Relaxed structures from a DFT study of these cases:
- tricarbonyl(trimethylenemethane)ruthenium adsorbed on a full inhibitor layer of 1-hexene (bound by BuCHCH2 → C6H11* + ½ H2; 2.7 per nm²) on bare Cu(111)
- the reaction Ru(tmm)(CO)3 → Ru(tmm)(CO)2* + CO* (Ru(tmm)(CO)3 = tricarbonyl(trimethylenemethane)ruthenium) at a full inhibitor layer of 1-hexene (bound by BuCHCH2 → C6H11* + ½ H2; 2.7 per nm²) on bare Cu(111)
- tricarbonyl(trimethylenemethane)ruthenium adsorbed on a full inhibitor layer of 1-hexene (bound by BuCHCH2 → C6H11* + ½ H2; 2.7 per nm²), less one molecule per cell, on bare Cu(111)
- the reaction Ru(tmm)(CO)3 → Ru(tmm)(CO)2* + CO* (Ru(tmm)(CO)3 = tricarbonyl(trimethylenemethane)ruthenium) at a full inhibitor layer of 1-hexene (bound by BuCHCH2 → C6H11* + ½ H2; 2.7 per nm²), less one molecule per cell, on bare Cu(111)

They can include metastable forms and reference structures, such as a clean host or a free molecule. Learned potentials proposed many of the starting structures, and made any amorphous part.

A slab (C31Cu108H50O3Ru), relaxed in r2SCAN+rVV10 with the first 54 atoms held:
193
Lattice="13.0813 0 0 -6.5407 11.3288 0 0 0 27.5" pbc="T T F"
Cu 2.907 0 6
Cu 7.267 0 6
Cu 11.628 0 6
Cu 0.727 1.259 6
Cu 5.087 1.259 6
Cu 9.448 1.259 6
Cu -1.454 2.518 6
Cu 2.907 2.518 6
Cu 7.267 2.518 6
Cu 0.727 3.776 6
Cu 5.087 3.776 6
Cu 9.448 3.776 6
Cu -1.454 5.035 6
Cu 2.907 5.035 6
Cu 7.267 5.035 6
Cu -3.634 6.294 6
Cu 0.727 6.294 6
Cu 5.087 6.294 6
Cu -1.454 7.553 6
Cu 2.907 7.553 6
Cu 7.267 7.553 6
Cu -3.634 8.811 6
Cu 0.727 8.811 6
Cu 5.087 8.811 6
Cu -5.814 10.07 6
Cu -1.453 10.07 6
Cu 2.907 10.07 6
Cu 1.454 0 8.055
Cu 5.814 0 8.055
Cu 10.174 0 8.055
Cu -0.727 1.259 8.055
Cu 3.634 1.259 8.055
Cu 7.994 1.259 8.055
Cu 1.454 2.518 8.055
Cu 5.814 2.518 8.055
Cu 10.174 2.518 8.055
Cu -0.727 3.776 8.055
Cu 3.634 3.776 8.055
Cu 7.994 3.776 8.055
Cu -2.907 5.035 8.055
Cu 1.454 5.035 8.055
Cu 5.814 5.035 8.055
Cu -0.727 6.294 8.055
Cu 3.634 6.294 8.055
Cu 7.994 6.294 8.055
Cu -2.907 7.553 8.055
Cu 1.454 7.553 8.055
Cu 5.814 7.553 8.055
Cu -5.087 8.811 8.055
Cu -0.727 8.811 8.055
Cu 3.634 8.811 8.055
Cu -2.907 10.07 8.055
Cu 1.454 10.07 8.055
Cu 5.814 10.07 8.055
Cu 8.706 0.017 10.137
Cu 2.167 1.24 10.091
Cu 6.538 1.221 10.099
Cu -0.011 2.493 10.104
Cu 4.357 2.53 10.131
Cu 8.721 2.486 10.099
Cu 2.192 3.743 10.086
Cu 10.914 3.741 10.082
Cu 6.516 3.764 10.092
Cu -0.013 5.044 10.058
Cu 4.362 5.022 10.076
Cu 8.726 5.019 10.095
Cu -2.22 6.285 10.089
Cu 2.182 6.283 10.074
Cu 6.534 6.292 10.111
Cu 4.367 7.536 10.103
Cu 8.711 7.512 10.137
Cu 0 7.571 10.099
Cu -2.197 8.809 10.066
Cu 2.154 8.821 10.112
Cu 6.551 8.787 10.097
Cu 0.007 10.05 10.138
Cu -4.386 10.084 10.134
Cu 4.36 10.077 10.081
Cu -2.21 11.326 10.1
Cu 6.509 11.313 10.115
Cu 10.898 1.227 10.207
Cu 0.743 3.817 12.047
Cu 0.717 1.241 12.139
Cu 5.096 1.268 12.079
Cu 7.23 2.5 12.08
Cu 9.47 3.722 12.07
Cu 2.876 5.02 12.084
Cu 7.284 4.984 12.054
Cu -1.433 5.064 12.057
Cu 0.73 6.295 12.086
Cu 5.045 6.261 12.14
Cu -1.493 7.55 12.057
Cu 2.893 7.547 12.076
Cu -3.647 8.831 12.091
Cu 5.05 8.794 12.103
Cu -1.517 10.058 12.077
Cu 2.917 10.087 12.084
Cu 2.865 2.486 12.152
Cu -1.377 2.565 12.218
Cu 7.281 7.529 12.21
Cu 7.234 10.05 12.167
Cu 0.693 11.293 12.247
Cu 2.876 0.024 12.268
Cu 9.431 1.257 12.288
Cu 5.046 3.817 12.262
Cu 9.492 6.211 12.28
Cu 0.708 8.752 12.288
Cu 11.598 0.022 12.442
C 5.786 9.923 13.584
C 2.523 1.317 13.983
C 4.878 5.031 14.033
H 2.63 2.408 14.131
H 4.982 6.139 14.055
C -1.145 3.307 14.219
H 7.716 5.137 14.236
C 7.613 7.287 14.243
C 9.021 2.253 14.338
C 8.317 6.052 14.262
C 0.264 9.375 14.346
C 0.719 10.735 14.253
H 1.561 1.028 14.408
H 4.636 1.133 14.384
C -3.378 5.856 14.378
H 3.047 7.409 14.395
C 1.051 8.223 14.416
H -0.816 9.228 14.383
Ru 10.841 1.765 14.529
H 5.802 4.636 14.459
H 9.99 4.82 14.544
H 6.566 0.155 14.631
C 3.679 0.651 14.598
O -0.471 4.181 14.623
H 2.753 5.101 14.606
H 0.513 7.293 14.586
H 6.585 7.265 14.589
H 8.149 8.168 14.576
H 1.745 10.922 14.557
O 7.96 2.582 14.711
H -1.438 6.663 14.749
H -2.705 7.878 14.728
H 2.992 9.137 14.666
O 5.852 9.593 14.719
C 3.72 4.664 14.866
C 2.475 8.202 14.902
C -2.473 6.855 15.049
H -4.888 10.331 15.312
C -2.841 10.931 15.448
H 12.938 0.157 15.644
H 5.532 2.659 15.614
H 4.116 10.536 15.777
C -0.56 1.121 15.892
C 3.788 3.856 15.937
H -1.874 10.643 15.855
C 10.29 0.19 16.034
H -3.823 9.136 16.023
C -4.029 10.21 15.978
H 0.14 1.919 16.113
H 9.269 0.259 16.394
C 5.052 3.217 16.428
H 4.416 6.867 16.433
C 2.528 7.925 16.411
C 11.225 1.173 16.486
H 2.876 3.655 16.496
C 10.684 2.483 16.629
C -2.574 6.745 16.576
H 1.933 7.028 16.62
H 5.784 3.994 16.695
H 4.571 8.598 16.741
H -1.728 3.308 16.84
H -2.396 5.702 16.859
H -3.602 6.972 16.881
C 3.947 7.722 16.926
H 2.039 8.753 16.938
H 9.657 2.599 16.955
H -0.559 7.41 17.016
H -1.755 8.701 17.045
H 6.47 0.932 17.128
C -1.587 7.651 17.297
H 6.653 9.861 17.343
H 1.842 0.382 17.375
H 4.062 1.571 17.377
C -4.411 10.655 17.398
C 4.853 2.287 17.618
C 6.128 1.536 17.975
H 3.95 7.526 18
H 7.838 8.758 18.036
C -5.539 9.809 17.973
H -3.526 10.591 18.041
H 6.936 2.228 18.228
H -1.672 7.552 18.381
H 4.501 2.865 18.479
H 5.981 0.867 18.825
H -5.816 10.141 18.975

A slab (C24Cu108H44), relaxed in r2SCAN+rVV10 with the first 54 atoms held:
176
Lattice="13.0813 0 0 -6.5407 11.3288 0 0 0 25" pbc="T T F"
Cu 2.907 0 6
Cu 7.267 0 6
Cu 11.628 0 6
Cu 0.727 1.259 6
Cu 5.087 1.259 6
Cu 9.448 1.259 6
Cu -1.454 2.518 6
Cu 2.907 2.518 6
Cu 7.267 2.518 6
Cu 0.727 3.776 6
Cu 5.087 3.776 6
Cu 9.448 3.776 6
Cu -1.454 5.035 6
Cu 2.907 5.035 6
Cu 7.267 5.035 6
Cu -3.634 6.294 6
Cu 0.727 6.294 6
Cu 5.087 6.294 6
Cu -1.454 7.553 6
Cu 2.907 7.553 6
Cu 7.267 7.553 6
Cu -3.634 8.811 6
Cu 0.727 8.811 6
Cu 5.087 8.811 6
Cu -5.814 10.07 6
Cu -1.453 10.07 6
Cu 2.907 10.07 6
Cu 1.454 0 8.056
Cu 5.814 0 8.056
Cu 10.174 0 8.056
Cu -0.727 1.259 8.056
Cu 3.634 1.259 8.056
Cu 7.994 1.259 8.056
Cu 1.454 2.518 8.056
Cu 5.814 2.518 8.056
Cu 10.174 2.518 8.056
Cu -0.727 3.776 8.056
Cu 3.634 3.776 8.056
Cu 7.994 3.776 8.056
Cu -2.907 5.035 8.056
Cu 1.454 5.035 8.056
Cu 5.814 5.035 8.056
Cu -0.727 6.294 8.056
Cu 3.634 6.294 8.056
Cu 7.994 6.294 8.056
Cu -2.907 7.553 8.056
Cu 1.454 7.553 8.056
Cu 5.814 7.553 8.056
Cu -5.087 8.811 8.056
Cu -0.727 8.811 8.056
Cu 3.634 8.811 8.056
Cu -2.907 10.07 8.056
Cu 1.454 10.07 8.056
Cu 5.814 10.07 8.056
Cu 4.337 -0.001 10.113
Cu 2.174 1.242 10.088
Cu 6.539 1.228 10.105
Cu 10.885 1.244 10.087
Cu -0.006 2.495 10.093
Cu 4.358 2.53 10.131
Cu 8.706 2.506 10.084
Cu 2.178 3.747 10.104
Cu 6.517 3.761 10.099
Cu 10.897 3.766 10.083
Cu -0.022 5.039 10.072
Cu 4.354 5.02 10.089
Cu 8.726 5.036 10.105
Cu -2.213 6.283 10.115
Cu 2.171 6.274 10.087
Cu 6.533 6.29 10.127
Cu 4.358 7.523 10.104
Cu 8.707 7.517 10.148
Cu 0.002 7.568 10.113
Cu -2.182 8.801 10.077
Cu 2.152 8.809 10.11
Cu 6.548 8.778 10.092
Cu -4.365 10.075 10.104
Cu 4.362 10.055 10.067
Cu 2.156 11.323 10.107
Cu 6.536 11.321 10.092
Cu 0.014 10.062 10.159
Cu 0.707 1.25 12.146
Cu 5.1 1.264 12.103
Cu 9.454 1.257 12.132
Cu 2.891 2.476 12.148
Cu 7.267 2.516 12.115
Cu 11.618 2.496 12.125
Cu 9.459 3.721 12.104
Cu 0.682 3.785 12.09
Cu -1.453 5.002 12.122
Cu 2.855 5.003 12.117
Cu 7.293 4.992 12.069
Cu 0.704 6.263 12.112
Cu -1.471 7.54 12.087
Cu 2.88 7.532 12.085
Cu -3.631 8.845 12.083
Cu 5.061 8.798 12.096
Cu 7.227 10.047 12.087
Cu -1.501 10.077 12.094
Cu 2.945 10.073 12.07
Cu 5.077 11.321 12.114
Cu 5.035 6.255 12.159
Cu 7.238 7.578 12.239
Cu 2.856 0.019 12.255
Cu 7.29 0.028 12.266
Cu 5.058 3.805 12.256
Cu -3.596 6.247 12.288
Cu 0.718 8.764 12.294
C 2.121 1.29 13.926
C 4.892 4.998 14.043
H 1.079 1.573 14.144
H 5.063 6.091 14.106
H 2.722 2.187 14.157
H 7.712 5.365 14.325
C 8.25 6.317 14.322
C 7.463 7.509 14.283
C 0.94 11.158 14.318
H 5.79 4.513 14.432
C -3.436 6.239 14.426
H 2.923 7.604 14.443
C 1.026 8.62 14.429
H -0.732 9.813 14.397
C 0.361 9.853 14.372
H 6.428 10.972 14.37
H 10.045 5.247 14.629
H -2.953 8.342 14.561
H 7.954 8.426 14.597
H 3.059 9.337 14.627
H 1.978 11.262 14.623
H 6.849 0.642 14.664
H 2.826 5.292 14.7
H -1.58 7.263 14.71
H 6.447 7.425 14.656
H 0.398 7.761 14.651
C 2.536 0.171 14.788
C 3.704 4.658 14.835
H 3.609 0.039 14.928
C 2.444 8.476 14.916
H 10.953 0.914 15.024
C -2.633 7.382 14.991
H 4.877 2.005 15.15
C 6.748 10.783 15.412
C -4.843 10.694 15.475
C 3.625 3.645 15.719
H 6.305 9.821 15.684
C 4.732 2.683 16.013
C 11.168 0.669 16.071
H 0.075 1.506 16.08
H 5.687 3.217 16.104
H -4.41 9.946 16.133
C 12.67 0.549 16.295
H 2.688 3.494 16.251
H 4.118 11.058 16.302
C 2.5 8.281 16.436
H 4.263 7.026 16.47
C -2.743 7.458 16.519
H 5.764 0.179 16.744
H 10.728 1.45 16.693
H 1.818 7.469 16.711
H 4.607 8.75 16.653
H -2.25 9.563 16.686
H -3.799 7.568 16.789
H -2.414 6.505 16.947
C 3.905 7.956 16.92
H -0.864 8.493 16.861
H 2.118 9.185 16.924
C -1.925 8.604 17.098
H 3.554 1.31 17.172
H 12.885 0.327 17.345
C 4.496 1.859 17.275
C 5.633 0.891 17.563
H 6.581 1.421 17.684
H 3.937 7.833 18.004
H 4.365 2.543 18.121
H -2.023 8.661 18.183
H 5.452 0.316 18.473

A slab (C31Cu108H50O3Ru), relaxed in r2SCAN+rVV10 with the first 54 atoms held:
193
Lattice="13.0813 0 0 -6.5407 11.3288 0 0 0 27.5" pbc="T T F"
Cu 2.907 0 6
Cu 7.267 0 6
Cu 11.628 0 6
Cu 0.727 1.259 6
Cu 5.087 1.259 6
Cu 9.448 1.259 6
Cu -1.454 2.518 6
Cu 2.907 2.518 6
Cu 7.267 2.518 6
Cu 0.727 3.776 6
Cu 5.087 3.776 6
Cu 9.448 3.776 6
Cu -1.454 5.035 6
Cu 2.907 5.035 6
Cu 7.267 5.035 6
Cu -3.634 6.294 6
Cu 0.727 6.294 6
Cu 5.087 6.294 6
Cu -1.454 7.553 6
Cu 2.907 7.553 6
Cu 7.267 7.553 6
Cu -3.634 8.811 6
Cu 0.727 8.811 6
Cu 5.087 8.811 6
Cu -5.814 10.07 6
Cu -1.453 10.07 6
Cu 2.907 10.07 6
Cu 1.454 0 8.055
Cu 5.814 0 8.055
Cu 10.174 0 8.055
Cu -0.727 1.259 8.055
Cu 3.634 1.259 8.055
Cu 7.994 1.259 8.055
Cu 1.454 2.518 8.055
Cu 5.814 2.518 8.055
Cu 10.174 2.518 8.055
Cu -0.727 3.776 8.055
Cu 3.634 3.776 8.055
Cu 7.994 3.776 8.055
Cu -2.907 5.035 8.055
Cu 1.454 5.035 8.055
Cu 5.814 5.035 8.055
Cu -0.727 6.294 8.055
Cu 3.634 6.294 8.055
Cu 7.994 6.294 8.055
Cu -2.907 7.553 8.055
Cu 1.454 7.553 8.055
Cu 5.814 7.553 8.055
Cu -5.087 8.811 8.055
Cu -0.727 8.811 8.055
Cu 3.634 8.811 8.055
Cu -2.907 10.07 8.055
Cu 1.454 10.07 8.055
Cu 5.814 10.07 8.055
Cu 8.702 0.005 10.143
Cu 6.538 1.227 10.065
Cu 2.15 1.258 10.089
Cu 10.914 1.252 10.107
Cu 4.357 2.525 10.112
Cu 8.71 2.499 10.063
Cu 10.914 3.742 10.101
Cu 2.148 3.796 10.144
Cu 6.503 3.766 10.096
Cu -0.014 5.014 10.115
Cu 4.368 5.003 10.124
Cu 8.73 5.018 10.09
Cu -2.181 6.276 10.067
Cu 2.189 6.281 10.078
Cu 6.516 6.306 10.124
Cu 4.357 7.54 10.08
Cu 8.721 7.506 10.106
Cu 0.004 7.568 10.102
Cu -2.207 8.791 10.092
Cu 2.157 8.806 10.109
Cu 6.546 8.806 10.095
Cu -4.378 10.049 10.089
Cu 0.015 10.054 10.122
Cu 4.361 10.07 10.067
Cu -2.184 11.322 10.07
Cu -0.02 2.503 10.2
Cu -6.509 11.311 10.166
Cu 7.24 2.507 12.037
Cu 5.078 1.224 12.071
Cu 9.477 1.23 12.144
Cu 2.883 2.523 12.064
Cu 9.427 3.711 12.07
Cu -1.461 5.029 12.11
Cu 7.27 5.02 12.052
Cu 0.741 6.298 12.064
Cu -1.453 7.538 12.065
Cu 2.903 7.576 12.087
Cu -3.654 8.79 12.123
Cu 5.071 8.81 12.088
Cu -1.498 10.032 12.067
Cu 2.936 10.067 12.09
Cu -3.626 11.312 12.062
Cu 5.122 11.27 12.106
Cu 7.219 0.04 12.213
Cu 2.938 5.088 12.168
Cu -3.581 6.221 12.188
Cu 5.062 6.31 12.175
Cu 7.251 7.529 12.152
Cu 0.74 1.223 12.294
Cu 11.606 2.474 12.331
Cu 5.101 3.704 12.317
Cu 0.69 3.813 12.302
Cu 0.756 8.788 12.282
Cu 7.29 9.998 12.27
C 9.956 2.34 13.93
C -4.875 8.511 13.897
C 1.763 1.495 14.034
H -2.004 4.932 13.994
C -2.656 5.828 14.02
H -3.815 8.221 14.014
H 9.169 1.573 14.075
H 9.461 3.297 14.138
C 4.021 5.642 14.067
H 7.635 7.598 14.147
H -1.088 9.524 14.216
C 0.087 11.328 14.213
C 4.207 4.241 14.348
H 4.877 6.284 14.301
H -0.951 7.116 14.305
C -0.061 9.904 14.261
H 5.711 0.542 14.429
O 2.825 1.119 14.418
H 7.546 3.74 14.423
H 3.099 6.074 14.449
C 0.958 8.961 14.439
H 11.458 0.051 14.454
C 5.41 3.557 14.5
H 3.3 3.652 14.469
C 0.691 4.262 14.484
H 9.512 5.505 14.532
H 2.663 10.276 14.499
H 6.712 5.261 14.65
H 7.496 0.427 14.707
Ru 0.127 2.422 14.666
C -1.92 6.876 14.746
H 0.653 7.95 14.688
H 5.591 8.366 14.686
H 5.304 2.509 14.761
H 3.028 8.599 14.845
C 6.697 4.203 14.939
O 0.908 5.33 14.905
C -5.122 9.583 14.868
C 10.974 2.106 14.973
C 2.282 9.382 15.015
H -4.305 10.289 14.978
C 11.639 0.861 15.16
H -2.032 4.138 15.745
C 5.719 8.797 15.69
C 6.91 9.692 15.698
C -1.668 3.125 15.861
C -2.238 7.511 15.886
H 4.822 9.394 15.878
H 11.834 0.54 16.175
H 8.898 6.681 16.227
H -1.521 8.239 16.266
C 0.88 2.16 16.367
H 8.093 2.247 16.388
H 6.94 10.487 16.436
C 6.939 4.078 16.452
C 2.171 9.668 16.523
H 4.912 7.007 16.584
H 6.667 7.069 16.575
H 6.374 1.987 16.707
H 7.801 4.706 16.705
C 5.769 7.674 16.737
H 1.373 10.401 16.685
C -3.42 7.258 16.759
C 7.218 2.651 16.905
H -1.438 2.847 16.882
H 3.096 10.143 16.866
H 6.08 4.491 16.991
H -3.895 8.209 17.03
H 0.957 7.942 17.056
H 2.692 7.671 17.189
C 1.901 8.411 17.341
O 1.394 2.001 17.38
H -2.67 5.516 17.78
H 7.42 2.614 17.977
C -3.023 6.519 18.044
C 5.755 8.205 18.164
H 4.861 8.81 18.342
H 1.852 8.635 18.408
H 6.627 8.832 18.359
H -2.167 7.03 18.497
H 8.042 5.945 18.617
H 5.759 7.394 18.893
C 8.919 6.433 19.05
H 8.609 7.43 19.372
H 9.211 5.869 19.937

A slab (C25Cu108H39O3Ru), relaxed in r2SCAN+rVV10 with the first 54 atoms held:
176
Lattice="13.0813 0 0 -6.5407 11.3288 0 0 0 25" pbc="T T F"
Cu 2.907 0 6
Cu 7.267 0 6
Cu 11.628 0 6
Cu 0.727 1.259 6
Cu 5.087 1.259 6
Cu 9.448 1.259 6
Cu -1.454 2.518 6
Cu 2.907 2.518 6
Cu 7.267 2.518 6
Cu 0.727 3.776 6
Cu 5.087 3.776 6
Cu 9.448 3.776 6
Cu -1.454 5.035 6
Cu 2.907 5.035 6
Cu 7.267 5.035 6
Cu -3.634 6.294 6
Cu 0.727 6.294 6
Cu 5.087 6.294 6
Cu -1.454 7.553 6
Cu 2.907 7.553 6
Cu 7.267 7.553 6
Cu -3.634 8.811 6
Cu 0.727 8.811 6
Cu 5.087 8.811 6
Cu -5.814 10.07 6
Cu -1.453 10.07 6
Cu 2.907 10.07 6
Cu 1.454 0 8.056
Cu 5.814 0 8.056
Cu 10.174 0 8.056
Cu -0.727 1.259 8.056
Cu 3.634 1.259 8.056
Cu 7.994 1.259 8.056
Cu 1.454 2.518 8.056
Cu 5.814 2.518 8.056
Cu 10.174 2.518 8.056
Cu -0.727 3.776 8.056
Cu 3.634 3.776 8.056
Cu 7.994 3.776 8.056
Cu -2.907 5.035 8.056
Cu 1.454 5.035 8.056
Cu 5.814 5.035 8.056
Cu -0.727 6.294 8.056
Cu 3.634 6.294 8.056
Cu 7.994 6.294 8.056
Cu -2.907 7.553 8.056
Cu 1.454 7.553 8.056
Cu 5.814 7.553 8.056
Cu -5.087 8.811 8.056
Cu -0.727 8.811 8.056
Cu 3.634 8.811 8.056
Cu -2.907 10.07 8.056
Cu 1.454 10.07 8.056
Cu 5.814 10.07 8.056
Cu 6.549 1.234 10.074
Cu 10.901 1.243 10.077
Cu 2.185 1.271 10.089
Cu -0.005 2.528 10.094
Cu 4.337 2.51 10.082
Cu 8.725 2.525 10.11
Cu 6.541 3.778 10.103
Cu 10.871 3.767 10.116
Cu 0.004 5.007 10.102
Cu 4.332 5.021 10.091
Cu 8.703 5.011 10.143
Cu -2.184 6.285 10.067
Cu 2.174 6.262 10.108
Cu 6.524 6.26 10.101
Cu 4.351 7.541 10.072
Cu -4.361 7.553 10.085
Cu 0.002 7.565 10.113
Cu -2.206 8.8 10.109
Cu 2.154 8.78 10.148
Cu 6.549 8.815 10.108
Cu -4.386 10.034 10.14
Cu 0.019 10.057 10.147
Cu 4.344 10.061 10.06
Cu -2.179 11.306 10.07
Cu 2.144 11.316 10.102
Cu 6.551 11.301 10.105
Cu 2.179 3.779 10.203
Cu 5.079 1.248 12.04
Cu 9.454 1.219 12.086
Cu 0.735 1.253 12.055
Cu 7.256 2.505 12.077
Cu 11.606 2.482 12.098
Cu 5.085 3.74 12.069
Cu -1.467 5.037 12.087
Cu -3.616 6.313 12.068
Cu 0.689 6.277 12.099
Cu 5.058 6.262 12.098
Cu -1.454 7.528 12.098
Cu 2.881 7.517 12.136
Cu 7.245 7.524 12.055
Cu 5.077 8.818 12.051
Cu -1.479 10.05 12.081
Cu 2.924 10.048 12.088
Cu -3.629 11.322 12.053
Cu 5.061 11.311 12.095
Cu 7.262 0.049 12.242
Cu 7.241 5.062 12.245
Cu 2.947 2.49 12.277
Cu 9.469 3.742 12.275
Cu 0.691 3.765 12.278
Cu 2.9 5.022 12.334
Cu -3.634 8.769 12.269
Cu 7.217 10.096 12.303
Cu 0.712 8.785 12.351
C 3.688 6.379 13.878
H 3.355 7.423 14.025
C 0.233 2.899 14.102
H 4.771 6.404 14.086
H -1.161 10.417 14.208
C 7.051 0.41 14.289
C 3.23 2.042 14.339
C 8.22 3.96 14.345
C 7.419 5.139 14.301
C -3.913 8.833 14.317
C -0.067 10.449 14.286
H 7.681 3.012 14.368
C 9.618 3.888 14.41
C -4.736 10.006 14.361
H -4.203 10.954 14.371
H 6.375 1.234 14.48
O -0.766 2.395 14.488
H -3.018 5.999 14.464
H 6.488 7.972 14.525
C 0.602 9.217 14.481
C 6.951 10.074 14.451
H 10.027 2.91 14.645
Ru 2.026 3.54 14.619
H -1.608 4.974 14.565
H 6.399 5.025 14.649
H 7.882 6.063 14.635
H 5.089 9.024 14.62
H 8.056 0.534 14.68
H 1.025 6.303 14.675
H -4.36 7.909 14.676
H -0.061 8.39 14.735
H -2.897 8.97 14.68
H 2.654 9.859 14.672
H 6.542 11.061 14.662
O 3.983 1.259 14.78
C -2.652 5.059 14.899
C 3.044 5.552 14.914
C 6.129 8.917 14.954
C 1.924 9.242 15.216
H 4.75 4.271 15.283
C 1.665 5.661 15.277
H 2.336 8.232 15.251
C 3.751 4.532 15.616
C 1.542 2.939 16.335
H 1.405 5.608 16.328
C -2.664 5.18 16.428
H -0.861 6.376 16.535
H -2.348 7.323 16.522
C 6.151 8.815 16.484
H 5.726 6.691 16.606
H 3.593 4.427 16.683
H 4.29 7.712 16.666
C 1.817 9.74 16.668
H 1.41 10.754 16.683
H 9.379 5.228 16.773
H 7.19 8.726 16.818
H -2.233 4.269 16.856
C -1.891 6.403 16.899
H 5.771 9.752 16.906
C 5.331 7.637 16.991
H 2.83 9.803 17.079
H -0.068 8.797 17.195
O 1.229 2.527 17.358
H 1.352 7.81 17.542
C 0.965 8.833 17.545
H -1.858 6.469 17.988
H 5.338 7.582 18.081
H 0.951 9.182 18.579

A slab (C25Cu108H39O3Ru), relaxed in r2SCAN+rVV10 with the first 54 atoms held:
176
Lattice="13.0813 0 0 -6.5407 11.3288 0 0 0 25" pbc="T T F"
Cu 2.907 0 6
Cu 7.267 0 6
Cu 11.628 0 6
Cu 0.727 1.259 6
Cu 5.087 1.259 6
Cu 9.448 1.259 6
Cu -1.454 2.518 6
Cu 2.907 2.518 6
Cu 7.267 2.518 6
Cu 0.727 3.776 6
Cu 5.087 3.776 6
Cu 9.448 3.776 6
Cu -1.454 5.035 6
Cu 2.907 5.035 6
Cu 7.267 5.035 6
Cu -3.634 6.294 6
Cu 0.727 6.294 6
Cu 5.087 6.294 6
Cu -1.454 7.553 6
Cu 2.907 7.553 6
Cu 7.267 7.553 6
Cu -3.634 8.811 6
Cu 0.727 8.811 6
Cu 5.087 8.811 6
Cu -5.814 10.07 6
Cu -1.453 10.07 6
Cu 2.907 10.07 6
Cu 1.454 0 8.056
Cu 5.814 0 8.056
Cu 10.174 0 8.056
Cu -0.727 1.259 8.056
Cu 3.634 1.259 8.056
Cu 7.994 1.259 8.056
Cu 1.454 2.518 8.056
Cu 5.814 2.518 8.056
Cu 10.174 2.518 8.056
Cu -0.727 3.776 8.056
Cu 3.634 3.776 8.056
Cu 7.994 3.776 8.056
Cu -2.907 5.035 8.056
Cu 1.454 5.035 8.056
Cu 5.814 5.035 8.056
Cu -0.727 6.294 8.056
Cu 3.634 6.294 8.056
Cu 7.994 6.294 8.056
Cu -2.907 7.553 8.056
Cu 1.454 7.553 8.056
Cu 5.814 7.553 8.056
Cu -5.087 8.811 8.056
Cu -0.727 8.811 8.056
Cu 3.634 8.811 8.056
Cu -2.907 10.07 8.056
Cu 1.454 10.07 8.056
Cu 5.814 10.07 8.056
Cu 6.549 1.228 10.09
Cu 10.9 1.245 10.072
Cu 2.187 1.276 10.096
Cu 0 2.527 10.092
Cu 4.346 2.505 10.097
Cu 8.721 2.529 10.105
Cu 6.54 3.781 10.102
Cu 10.867 3.769 10.112
Cu 0.003 4.997 10.1
Cu 4.335 5.024 10.103
Cu 8.7 5.012 10.146
Cu -2.19 6.281 10.068
Cu 2.177 6.263 10.099
Cu 6.523 6.263 10.106
Cu -0.007 7.539 10.073
Cu 4.36 7.543 10.075
Cu -4.363 7.558 10.089
Cu -2.207 8.801 10.095
Cu 2.195 8.8 10.134
Cu 6.546 8.822 10.104
Cu -4.384 10.036 10.143
Cu 0.005 10.057 10.089
Cu 4.32 10.067 10.096
Cu -2.186 11.315 10.074
Cu 2.147 11.299 10.145
Cu 6.553 11.303 10.103
Cu 2.185 3.782 10.203
Cu 2.913 0.004 12.062
Cu 5.088 1.241 12.092
Cu 0.737 1.259 12.061
Cu 9.451 1.257 12.065
Cu 7.254 2.489 12.073
Cu 11.616 2.497 12.088
Cu 5.091 3.749 12.083
Cu -1.467 5.039 12.086
Cu -3.618 6.323 12.069
Cu 0.686 6.271 12.089
Cu 5.059 6.277 12.125
Cu -1.445 7.532 12.1
Cu 2.889 7.498 12.123
Cu 7.247 7.536 12.056
Cu 0.707 8.756 12.084
Cu 5.088 8.825 12.054
Cu -1.469 10.046 12.066
Cu 5.074 11.322 12.081
Cu 7.239 5.066 12.246
Cu 0.652 11.318 12.241
Cu 2.952 2.504 12.286
Cu 0.701 3.77 12.282
Cu 9.471 3.762 12.283
Cu 2.904 5.035 12.346
Cu -3.607 8.777 12.253
Cu 2.921 10.054 12.28
Cu 7.226 10.102 12.31
C 3.623 6.499 13.921
C 0.276 2.915 14.103
H 4.702 6.563 14.138
H 3.236 7.525 14.07
H 9.298 1.103 14.325
C 8.298 3.939 14.347
C 7.452 5.089 14.295
C -3.686 8.842 14.314
H 0.995 9.051 14.276
C -4.515 10.002 14.349
C 1.336 10.094 14.309
H -3.998 10.961 14.336
C 0.316 11.081 14.287
C 3.312 2.147 14.375
H 7.792 2.97 14.368
C 9.696 3.929 14.419
H 6.681 7.94 14.438
C 2.725 10.301 14.413
O -0.709 2.393 14.502
H -3.001 6.055 14.476
C 7.169 10.04 14.464
H -0.693 10.738 14.49
H 10.154 2.974 14.644
Ru 2.052 3.601 14.634
H 6.436 4.937 14.639
H -1.568 5.066 14.603
H 7.881 6.027 14.639
H -2.653 8.989 14.619
H 10.856 0.39 14.685
H 7.068 0.731 14.706
H 0.956 6.336 14.681
H -4.116 7.917 14.685
H 3.3 9.428 14.712
H -6.333 11.014 14.707
O 4.114 1.407 14.798
H 5.338 8.991 14.816
C 9.786 0.299 14.901
C -2.619 5.125 14.918
C 2.994 5.65 14.949
C 6.41 8.85 14.995
H 4.742 4.44 15.341
C 1.608 5.711 15.291
C 3.729 4.658 15.658
C 1.559 2.984 16.342
H 1.335 5.651 16.338
C 9.555 0.55 16.4
C -2.668 5.233 16.448
H 6.08 6.505 16.501
C 6.643 8.6 16.49
H 8.506 0.353 16.641
H 9.734 1.611 16.607
H -0.921 6.506 16.614
H -2.447 7.386 16.589
H 3.557 4.536 16.721
H 7.707 8.411 16.661
H 9.366 5.236 16.769
H 4.744 7.605 16.833
H -2.213 4.334 16.876
C -1.958 6.48 16.957
C 5.811 7.436 17.008
H 6.401 9.511 17.045
H 3.787 9.966 17.087
H 4.974 11.276 17.075
C 3.927 11.033 17.275
O 1.228 2.566 17.357
H -1.953 6.522 18.047
H 5.954 7.284 18.079
H 3.742 11.21 18.336
